DFT results

According to DFT-r2SCAN, Cl solute at the Σ3 (112)[1-10] STGB in fcc Cu (solute replacing Cu at 2.5 Å from the GB plane, coverage of 1 atom per 0.63 nm²) (remark: this method missed its lab check) has a dopant or impurity segregation energy, bulk Cu substitutional site as zero (negative if trapped) of -0.42 eV.